Simulation summary

crystal  space group  case  method  remark  result
amorphous oxide with a metal composition of In:Ga:Zn = 1:3:2  -  O atom (of those within 4 Å) whose 1s level changes most at an O vacancy (charge +2)  r2SCAN ΔSCF  not checked against measurements; a learned potential made the glass; without the cell's charged background, about 0.2 eV higher per unit of positive charge; some sites include a lasting rearrangement of the glass  average O 1s binding energy shift of the 6 O atoms coordinated by 1 In, 2 Ga and 1 Zn, with respect to the O average in the defect-free film 0.62 eV; average O 1s binding energy shift of the 3 O atoms coordinated by 1 In, 1 Ga and 1 Zn, with respect to the O average in the defect-free film -0.07 eV; average O 1s binding energy shift of the 3 O atoms coordinated by 1 In, 1 Ga and 2 Zn, with respect to the O average in the defect-free film 0.59 eV
niobium  Im-3m  Sb_Nb at the 1/2⟨111⟩ screw dislocation, b = 1/2⟨111⟩, line direction ⟨111⟩, defect spacing of 8.5 Å along the line  r2SCAN on PBEsol geometries  this method missed its lab check in other metals; only the best place tried, as it's hardly bound or is repelled  binding energy to the dislocation (positive = attractive) -0.01 eV
clean W(110)  -  C atom (in CH3; bonded to 3 H, and to 3 W of the surface) of the adsorbed product of the step AlMe2(OiPr) → AlMe(OiPr)* + Me*, adsorption density 0.88 nm⁻²  r2SCAN+rVV10  the product may have lower forms  minimum C–H bond length 1.11 Å; longest C–H bond 1.12 Å; distance from C to the nearest surface W atom 2.27 Å; C-W bond length to surface (max) 2.42 Å; height above the topmost non-hydrogen atom of the adsorbate-free surface 1.7 Å
a-InGaZnO₄ with 6.9 surface OH sites per nm²  -  band of the Ga-O stretch of OH bonded to Ga and W (mixed with the antisymmetric W-F stretch of F bonded to W; Ga-F stretch of F bonded to Ga and W; one mode per cell) at the reacting site before the step O-H* + O-WF5* → (O)2WF4* + HF (earlier: WF6 binds at O-H and loses F as HF), computational cell 1.2 nm² in area  r2SCAN+rVV10  such values missed their lab check in r2SCAN+rVV10; one small patch, and a learned potential made the glass  harmonic normal-mode frequency 588 1/cm
4H-silicon carbide  -  Ca_Si, 4H polytype, charge -1, spin 1/2, on the quasi-cubic site of Si, about Cs symmetry, nucleus: Si with 4 C at 1.87 to 1.89 Å, 3.21 Å from the atom with the most spin  PBEsol on HSE06 geometries  -  integrated spin magnetization in the atom's Voronoi volume 0.001 electrons
zinc blende boron nitride  -  Ni_B, charge -1, spin 1, about Cs symmetry, nucleus: Ni with 4 N at 1.81 to 1.82 Å, part of the defect and with the most spin  PBEsol on HSE06 geometries  not checked against measurements  ⁶¹Ni quadrupole coupling constant -61.4 MHz
shorted FeCAP made of (111)-oriented Pca21 HfO₂ and Ru(0001) electrodes  -  6 cation planes thick, hcp Ru strained to fit the film, abrupt single-domain model, polarization counted from cubic fluorite, with 1/2 O added for each outermost cation at its top interface, polarized away from the top interface, at the interface that the polarization points away from  r2SCAN+rVV10  not checked against measurements  distance between the film's outermost cation plane and the first electrode plane 3.19 Å; buckling of the first electrode layer 0.26 Å; total Bader charge in the interface-side half of the electrode slab 5.02 e/nm²; Bader atomic charge averaged over the film's outermost O atoms -1.17 e; maximum vertical offset Δz of the film's O from its outermost cations (positive toward the electrode) 2.06 Å
zinc blende cadmium telluride  F-43m  Nb_Cd, total magnetization (μB): 1 for q = +2, 2 for q = +1  DFT-r2SCAN  one charge would lose its carrier to a band; such barriers missed their lab check, and real ones can be far lower  classical barrier for electron capture at charge state +2 (configuration-coordinate diagram) 0.94 eV; Eb (Marcus), electron capture, q = +2 1.08 eV; height of the crossing point above the initial-state minimum in the configuration coordinate diagram, hole capture at q = +1 0.06 eV; activation barrier for capture of a hole at charge +1, Marcus model 0.06 eV
otherwise unpassivated GaSb(110) surface  -  reaction SiH3* → SiH2* + H* (decomposition of an adsorbed fragment; the group's H moves to a surface Ga atom that is two bonds from its site, and its Si atom bonds to a surface Sb atom that is bonded to its site) at two bonded surface atoms (Ga-SiH3 and Sb-H), slab model with a 1.58 nm² lateral cell  RPBE//r2SCAN+rVV10  not checked against measurements  reaction energy ΔE 0.84 eV; reaction energy into the product at the optimal site identified 0.77 eV
the reaction Al(C2H5)3I* → Al(C2H5)3* + I* on Al/Cu-terminated η2-CuAl(001) (axes b < c < a)  -  -  optB88-vdW//rev-vdW-DF2  this method puts whole depositions too far uphill  ΔrE for separately adsorbed species -0.29 eV
Si-terminated HfSi(210) slab with CHCHC(C)CHCH adsorbed (bulk axes b < c < a)  -  -  RPBE//rev-vdW-DF2  the same calculation in rev-vdW-DF2 missed its lab check  reaction energy of formation from gaseous CH₄ and gaseous H₂ 9.13 eV
amorphous ternary oxide containing indium and gallium in a mole ratio of 1 to 1  -  In atom (bonded to 5 O; 3.78 Å from the defect) at interstitial H (charge -1; as a hydroxyl; nearest metals Ga at 2.3 Å, Ga at 2.6 Å, In at 2.6 Å, Ga at 2.7 Å and In at 2.7 Å)  DFT-r2SCAN  such values missed their lab check, which had only other elements; a learned potential made the glass; metals trap two of the electrons, and in HSE06 such forms are almost never as stable as charge +1; includes a lasting rearrangement of the glass  nuclear quadrupole interaction constant C_Q(¹¹⁵In) 189 MHz; EFG asymmetry parameter η 0.68
lone Co adatom on biaxially stretched graphene (3% tensile strain)  -  -  r2SCAN+rVV10  this method missed its lab check on barriers; assumes that the spin changes freely along the path  lowest hopping diffusion barrier 0.151 eV
monoclinic HfO2  P21/c  Ti on Hf's site next to interstitial Li, net spin 0 μB at charge +1 and 1 μB at charge 0  DFT-r2SCAN  the host also self-traps holes; such barriers missed their lab check, and real ones can be far lower  height of the crossing point above the initial-state minimum in the configuration coordinate diagram, hole capture at q = 0 1.38 eV; activation barrier for capture of a hole at charge 0, Marcus model 1.13 eV
WSi2  I4/mmm  stoichiometric crystal  RPBE + transition-state theory with r2SCAN vibrations  the same calculation in r2SCAN missed its lab check on diffusion in compounds; may not be converged with the cell's size; a lower path may exist  Ea of Si net-transport diffusivity (not tracer) at 300 °C, ⊥ c 2.34 eV; log10 D of Si (D in cm²/s, net transport, not tracer) at 100 °C, perpendicular to the c axis -32.7; log10 D of Si (D in cm²/s, net transport, not tracer) at 300 °C, perpendicular to the c axis -21.7; log10 D of Si (D in cm²/s, net transport, not tracer) at 400 °C, perpendicular to the c axis -18.6
Si-H cleavage, Si(GeH₃)₃-H cluster for SiGe, water assisted by NH₃, aqueous  -  explicit solvation by 3 further H2O, 1 mol dm⁻³ etchant, by an associative mechanism  ωB97M-V/C-PCM//B3LYP-D4  this method missed its lab check  ΔG(separated reactants → reactant complex) at 25 °C 46.1 kJ/mol; G_rel of the Si–O bond-forming, H-transfer transition state TS1 (25 °C, zero at separated reactants) 81.9 kJ/mol; Gibbs energy of the addition intermediate at 25 °C measured from the isolated reactants 61.4 kJ/mol; relative Gibbs energy of TS2 (Si-H cleavage and H transfer, 25 °C, separated reactants = 0) 108.3 kJ/mol; G_rel of the product complex (25 °C, reference: infinitely separated reactants) -19.0 kJ/mol